formula & space group & theory & remark & result \\
\hline
MgHfF6 & Fm-3m & r²SCAN & - & dominant Raman peak position (shifts > 50 cm⁻¹) 261 cm-1; dS/dΩ of the strongest Raman line with ω > 50 cm⁻¹ 18.2 10⁻⁹ per cm and steradian; total Raman scattering efficiency above 50 cm⁻¹ (excluding LO modes) 26.7 10⁻⁹ per cm and steradian; integrated intensity of the strongest Raman mode normalized to the total spectral area 68 %; highest Γ-point phonon frequency without LO–TO splitting 668 cm-1 \\
ilmenite-type calcium metaplumbate & - & r²SCAN+U & - & dominant Raman peak position (shifts > 50 cm⁻¹) 553 cm-1; dS/dΩ of the strongest Raman line with ω > 50 cm⁻¹ 934.6 10⁻⁹ per cm and steradian; total Raman scattering efficiency above 50 cm⁻¹ (excluding LO modes) 1554.0 10⁻⁹ per cm and steradian; integrated intensity of the strongest Raman mode normalized to the total spectral area 60 %; highest Γ-point phonon frequency without LO–TO splitting 553 cm-1 \\
CeGeO4 & I41/amd & r²SCAN & - & dominant Raman peak position (shifts > 50 cm⁻¹) 761 cm-1; dS/dΩ of the strongest Raman line with ω > 50 cm⁻¹ 699.3 10⁻⁹ per cm and steradian; total Raman scattering efficiency above 50 cm⁻¹ (excluding LO modes) 2208.7 10⁻⁹ per cm and steradian; integrated intensity of the strongest Raman mode normalized to the total spectral area 32 %; highest Γ-point phonon frequency without LO–TO splitting 827 cm-1 \\
BiSrO$_2$Cl & Cmcm, orthorhombic & r²SCAN+rVV10 & with a line 83% as strong at 183 cm⁻¹ & dominant Raman peak position (shifts > 50 cm⁻¹) 555 cm-1 \\
SrGa$_2$ (strontium digallide) & P6/mmm, hexagonal & r²SCAN & - & dominant Raman peak position (shifts > 50 cm⁻¹) 223 cm-1; highest Γ-point phonon frequency without LO–TO splitting 223 cm-1 \\
BaY2O4 & Pnma & r²SCAN & with a line 92% as strong at 288 cm⁻¹ & dominant Raman peak position (shifts > 50 cm⁻¹) 398 cm-1 \\